DFT results

| Crystal | Space group | Case | Method | Remark | Result |
|---|---|---|---|---|---|
| ferroelectric orthorhombic HfO2 | - | Si_Hf-Ti_Hf pair, charge 0, C1 symmetry, local vibrational mode: the only one, mostly of atoms other than the defect's Si | PBEsol at r²SCAN's lattice | its lab check passed, but had no case like this; may lie within the host's longitudinal optical band | harmonic vibrational frequency 796 cm^-1 |
| Ru(0001), with a quarter layer of O in hcp hollows (2×2) | - | band of the C-H stretch of CH2 bonded to C and Ru (the lower in wavenumber of 2 such; one mode per cell) at the reacting site after the step Pt(MeCp)Me3 → C9H15Pt* + H* (Pt(MeCp)Me3 dissociates at a C-H bond of the ring's methyl), 1.0 nm² cell | r²SCAN+rVV10 | such values missed their lab check in r2SCAN+rVV10; the product may have lower forms | harmonic frequency 2972 cm^-1; ν_anh (Morse estimate) 2837 cm^-1; harmonic wavenumber after deuteration (H → D) 2166 cm^-1 |
| Mo(110) with no preadsorbed species | - | band of the Mo-B stretch of B bonded to two Cl and three Mo (mixed with the B-Cl stretch of Cl bonded to B and two Mo; one mode per cell) at the reacting site after the step BCl3 → BCl2* + Cl*, slab model with a cell area of 1.1 nm² | rev-vdW-DF2 | such values missed their lab check in r2SCAN+rVV10; the product may have lower forms | harmonic frequency 314 cm^-1 |
| α-cristobalite SiO2(101) with 4.9 single silanols per nm² | - | band of the O-H stretch of weakly hydrogen-bonded OH bonded to Si (2 modes per cell) at the reacting site before the step O-Ru(C5H5)* + HCOOH → O-Ru(O2CH)* + CpH (earlier: RuCp2 binds at O-H and loses Cp as CpH), 1.6 nm² cell | r²SCAN+rVV10 | such values missed their lab check in r2SCAN+rVV10 | intensity-weighted band center in the harmonic approximation 3680 cm^-1; harmonic wavenumber after deuteration (H → D) 2681 cm^-1 |
| W(110) with no preadsorbed species | - | gain peak (mostly the C-O stretch of CO bonded to Mo; the higher in wavenumber of 2 such) in the infrared difference spectrum (after less before, reacting groups only, field normal to the surface, 20 cm-1 line width) of the step Mo(CO)6 → Mo(CO)5* + CO*, slab model with a cell area of 1.1 nm² | r²SCAN+rVV10 | such values missed their lab check in r2SCAN+rVV10; the product may have lower forms | harmonic frequency 2102 cm^-1 |
| amorphous InGaZnO4 with 6.9 OH per nm² | - | band of the bend of OH bonded to Ga and In (the lower in wavenumber of 2 such; one mode per cell) at the reacting site before the step O-ZrCl3* + H2O → O-ZrCl2(OH)* + HCl (earlier: ZrCl4 binds at O-H and loses Cl as HCl), 1.2 nm² cell | PBEsol | such values missed their lab check in r2SCAN+rVV10; one small patch, and a learned potential made the glass; other bonds also changed, which the equation doesn't show; less sure, as it couples to atoms that were held | harmonic frequency 817 cm^-1 |
| β-Si3N4(0001) with 6.0 NH2/nm² and 6.0 NH/nm² | - | band of the N-H stretch of weakly hydrogen-bonded NH bonded to two Si (2 modes per cell) at the reacting site before the step Ru(dmbd)(CO)3 → Ru(dmbd)(CO)2* + CO (dmbd = 2,3-dimethylbutadiene), slab model with a cell area of 1.5 nm² | rev-vdW-DF2 | such values missed their lab check in r2SCAN+rVV10 | intensity-weighted band center in the harmonic approximation 3260 cm^-1 |
| hexagonal La2O3 | P-3m1, #164 | Zr_La-H_i pair, charge +2, C1 symmetry, local vibrational mode: the highest of 3 found about its light atoms, mainly a stretch of O-H | HSE06 at r²SCAN's lattice | the structure may be metastable in r2SCAN; further local modes may be missing; rough, as the stretch pulls hard on its neighbours | harmonic vibrational frequency 3247 cm^-1 |
| wurtzite AlN | P63mc, #186 | Be_Al-Si_Al pair, charge 0, C1 symmetry, local vibrational mode: the 2nd highest of 2, mostly of atoms other than the defect's Si and Be, in a phonon gap | HSE06 at r²SCAN's lattice | its lab check passed, but had no case like this | harmonic vibrational frequency 591 cm^-1 |
| Si(110) slab with H atoms on the remaining surface sites | - | band of the Si-H stretch of SiH bonded to three Si (2 modes per cell) beside the reacting site before the step PH3(g) → PH2* + H* (at two bonded surface atoms (bare Si and bare Si)), slab model with a cell area of 1.3 nm² | rev-vdW-DF2 | - | intensity-weighted band center in the harmonic approximation 2066 cm^-1 |
| diamond-cubic Ge | - | Al_Ge-Bi_Ge pair, at the measured lattice, charge 0, C3v symmetry, local vibrational mode: the highest of 2, 2-fold degenerate | HSE06 | - | vibrational wavenumber in the harmonic approximation using a cell with 64 sites and a single k point 406 cm^-1 |
| Au(111) with no preadsorbed species | - | band of the antisymmetric deformation of CH3 bonded to Si (mixed with the umbrella of CH3 bonded to N; 7 modes per cell) at the reacting site after the step SiMe3(NMe2) → SiMe3* + NMe2*, slab model with a cell area of 1.2 nm² | PBEsol | such values missed their lab check in r2SCAN+rVV10; the real surface's full reconstruction is left out; the product may have lower forms | intensity-weighted band center in the harmonic approximation 1369 cm^-1 |
| wurtzite GaN | P63mc | P on N's site next to interstitial Be, charge +2, Cs symmetry, local vibrational mode: the highest of 6 | RPBE at r²SCAN's lattice | - | harmonic vibrational frequency 776 cm^-1 |
| 2H-WSe2 | - | N_Se-P_Se pair, 2H polytype, at the measured lattice, charge 0, C1 symmetry, local vibrational mode: the 2nd highest of 7 | HSE06 | - | harmonic vibrational frequency 609 cm^-1 |
| periclase (MgO) | - | N_O-H_i pair, charge +1, Cs but nearly C3v symmetry, local vibrational mode: the highest of 3, mainly a stretch of N-H | PBEsol at r²SCAN's lattice | - | harmonic vibrational frequency 3183 cm^-1 |
| zinc-blende GaAs | F-43m, #216 | C_As-Ga_As pair, charge -1, Cs symmetry, local vibrational mode: the 2nd highest of 3 | PBEsol at r²SCAN's lattice | the structure may be metastable in r2SCAN; may depend on the cell's size and k-points | harmonic vibrational frequency 555 cm^-1 |
| Si0.5Ge0.5(100), with OH on each dimer's Si and H on its Ge, on alternate sides of the row | - | band of the symmetric C-H stretch of CH3 bonded to N (6 modes per cell) at the reacting site after the step O-H* + Hf(NMe2)4 → O-Hf(NMe2)3* + HNMe2, 1.2 nm² cell | PBEsol | one random arrangement of the alloy; the product may have lower forms | intensity-weighted band center in the harmonic approximation 2840 cm^-1 |
| 4H-SiC | P63mc, #186 | C_i-O_i pair, 4H polytype, charge -1, Cs symmetry, local vibrational mode: the 3rd highest of 5 found about its light atoms, shared by the defect's C and O | r²SCAN | may lie within the host's longitudinal optical band | harmonic vibrational frequency 1012 cm^-1; harmonic vibrational wavenumber after ¹²C → ¹³C isotopic substitution of the defect's C 999 cm^-1; ω_harm (¹⁶O→¹⁸O at defect O) 992 cm^-1 |
| monoclinic ZrO2 | P21/c | Be on Zr's site, charge -2, C1 symmetry, local vibrational mode: the highest of 2 | RPBE at r²SCAN's lattice | its lab check passed, but had no case like this | harmonic vibrational frequency 991 cm^-1 |
| bixbyite Y2O3 | - | Si_Y-O_i pair, charge +1, C1 symmetry, local vibrational mode: the 3rd highest of 5 | HSE06 at r²SCAN's lattice | its lab check passed, but had no case like this | harmonic vibrational frequency 881 cm^-1 |
| bixbyite In2O3 | Ia-3, #206 | Si_In-Ti_In pair, charge +2, C1 symmetry, local vibrational mode: the 3rd highest of 5 found about its light atoms | PBEsol at r²SCAN's lattice | its lab check passed, but had no case like this | harmonic vibrational frequency 707 cm^-1 |